Computed values

transition-state theory on HSE06-D3(BJ)//r2SCAN+rVV10 run on a-SiO2 with an OH site density of 4.1 sites/nm², reaction [C7H17NO2Si]H* + Ru(EtCp)2 → [C7H17NO2Si]Ru(EtCp)* + EtCpH (Ru(EtCp)2 = bis(ethylcyclopentadienyl)ruthenium) at a full inhibitor layer of (3-aminopropyl)triethoxysilane (bound by APTES + H* → SiC7H18NO2* + C2H6O; 1.4 per nm²), in-plane cell area 1.45 nm², pressure of the gas 10 Pa (remark: not checked against measurements; one patch of a glass that a learned potential made; the separated products may be too high; the slab has a lower form; with estimated vibrations) finished: Arrhenius desorption energy E_des of the gaseous product, T = 250 °C = 0.91 eV, log10 k_des (k_des in s⁻¹) for the gaseous product at 250 °C = 11.8
transition-state theory on rev-vdW-DF2//r2SCAN+rVV10 run on clean W(110), reaction Hf(MeCp)2Me2 → C14H19Hf* + H* (by C-H scission; Hf(MeCp)2Me2 = dimethylbis(methylcyclopentadienyl)hafnium) at a full inhibitor layer of butanethiol (bound by BuSH → C4H9S* + ½ H2; 6.1 per nm²), less one molecule per cell,, in-plane cell area 1.48 nm², pressure of the gas 10 Pa (remark: not checked against measurements; a product has no bond to the surface, and might desorb; the reference layer relaxed to a lower form; with estimated vibrations) finished: log10 of the back-reaction rate constant in s⁻¹ at 250 °C = 0.4
r2SCAN+rVV10 run on bare TiN(100) surface, Mo(CO)6 adsorbed, 1.16 nm² of surface per supercell (remark: not checked against measurements) finished: E_ads of the molecule (negative = bound) = -1.66 eV
r2SCAN+rVV10 run on amorphous Si3N4 surface with 4.3 NH2 nm⁻² and 4.3 NH nm⁻², reaction N-H* + Cu(dmap)2 → N-Cu(dmap)* + Hdmap (Cu(dmap)2 = bis(1-dimethylamino-2-propoxo)copper), 2.33 nm² of surface per supercell (remark: one patch of a glass that a learned potential made; the slab has a lower form) finished: transition-state Bader charge of the reacting H atom = 0.58 e, transition-state Bader charge of the reacting Cu atom = 1.07 e, transition-state Bader charge of the reacting O atom = -1.18 e
HSE06-D3(BJ)//r2SCAN+rVV10 run on aminated m-HfO2(001) (3.8 μ-NH2 and 3.8 μ-OH per nm²), reaction N-H* + Hf(NMe2)4 → N-Hf(NMe2)3* + HNMe2 (Hf(NMe2)4 = tetrakis(dimethylamido)hafnium), 1.06 nm² of surface per supercell (remark: r2SCAN+rVV10 missed its lab check on barriers; the slab has a lower form) finished: transition-state energy relative to the separated reactants = -1.06 eV
optB88-vdW//r2SCAN+rVV10 run on bare Mo(110), reaction MoF6 → MoF4* + F* + F* at a full inhibitor layer of trimethoxy(propyl)silane (bound by Si(nPr)(OMe)3 → SiC5H13O2* + CH2O* + ½ H2; 2.0 per nm²), less one molecule per cell,, 1.54 nm² cell (remark: not checked against measurements; its electronic state is in doubt) finished: reaction energy to the adsorbed products, relative to the separated reactants = -4.51 eV
transition-state theory on optB88-vdW//r2SCAN+rVV10 run on clean Ru(0001), reaction [C4H9S]* + Ru(acac)3 → acac* + [C4H9S]Ru(acac)2 (Ru(acac)3 = tris(acetylacetonato)ruthenium) at a full inhibitor layer of butanethiol (bound by BuSH → C4H9S* + ½ H2; 5.7 per nm²), in-plane cell area 1.57 nm², pressure of the gas 10 Pa (remark: not checked against measurements; a surface atom is drawn up, over an unknown barrier; an inhibitor lifts off the surface, over an unknown barrier; from a constrained structure, not a true saddle; includes a rearrangement of the surface; its electronic state is in doubt; the top may be a constrained point on the way into the layer; with estimated vibrations) finished: log10 of the rate constant from the adsorbed state in s⁻¹ at 250 °C = -58.3
r2SCAN+rVV10 run on clean Cu(111), reaction Mn(EtCp)2 → C14H17Mn* + H* (by C-H scission; Mn(EtCp)2 = bis(ethylcyclopentadienyl)manganese), 0.88 nm² of surface per supercell (remark: crowded by its periodic images) finished: transition-state Bader charge of the reacting Cu atom = 0.15 e, transition-state Bader charge of the reacting C atom = -0.26 e, transition-state Bader charge of the reacting H atom = -0.08 e
transition-state theory on optB88-vdW//r2SCAN+rVV10 run on a-Al2O3 with an OH site density of 7.2 sites/nm², reaction [C6H5N]H* + InCp → [C6H5N]In* + CpH (InCp = (cyclopentadienyl)indium) at a full inhibitor layer of aniline (bound by aniline + OH* → C6H6N* + H2O; 4.5 per nm²), in-plane cell area 1.11 nm², pressure of the gas 10 Pa (remark: not checked against measurements; from a constrained structure, not a true saddle; one patch of a glass that a learned potential made; the slab has a lower form; with estimated vibrations) finished: log10 of the rate constant from the adsorbed state in s⁻¹ at 250 °C = -23.8
transition-state theory on optB88-vdW//r2SCAN+rVV10 (no better than guessing on published processes) run on bare cubic TaN(100), distorted versus amorphous SiO2 with 4.1 OH per nm², initial uptake of pentakis(dimethylamido)tantalum with no inhibitor, precursor at 10 Pa (remark: r2SCAN+rVV10 missed its lab check on sticking probabilities; first steps on ideal surfaces, not a film's selectivity; one patch of a glass that a learned potential made; the slab has a lower form; this approach missed its lab check on selectivity; uptake on TaN(100) may be too high) finished: decades of uptake selectivity, TaN(100) over SiO2, at 150 °C = 0.0, decades of uptake selectivity, TaN(100) over SiO2, at 250 °C = 0.0, decades of uptake selectivity, TaN(100) over SiO2, at 350 °C = 0.0
optB88-vdW//r2SCAN+rVV10 run on Cp2MoH2-exposed amorphous Ta2O5 (4.7 OH·nm⁻²) carrying O-MoH(C5H5)2* from reaction with O-H*, with H2 released, reaction MoH(C5H5)2* + H2 → MoH2(C5H5)* + CpH, 1.27 nm² of surface per supercell (remark: not checked against measurements; one patch of a glass that a learned potential made; the precursor's own reaction is doubtful; the slab has a lower form) finished: Ea from the adsorbed state = 1.99 eV, transition-state energy relative to the separated reactants = 1.89 eV, reaction energy to the adsorbed products, relative to the separated reactants = 0.55 eV, overall reaction energy, separated reactants to separated products = 2.11 eV, reaction energy between isolated reactants and isolated products, surface annealed = 1.87 eV, energy of desorption of the volatile product = 1.55 eV
transition-state theory on HSE06-D3(BJ)//r2SCAN+rVV10 run on OH-terminated a-WO3 (4.1 OH/nm²) as a model for tungsten native oxide, reaction O-[C6H11]* + MoO2Cl2 → O-MoOCl2(O[C6H11])* at a full inhibitor layer of 3-hexyne (bound by hexyne + H* → C6H11*; 2.7 per nm²), in-plane cell area 1.46 nm², pressure of the gas 10 Pa (remark: not checked against measurements; a surface atom is drawn up, over an unknown barrier; from a constrained structure, not a true saddle; its electronic state is in doubt; one patch of a glass that a learned potential made; with estimated vibrations) finished: log10 of the rate constant from the adsorbed state in s⁻¹ at 400 °C = -4.7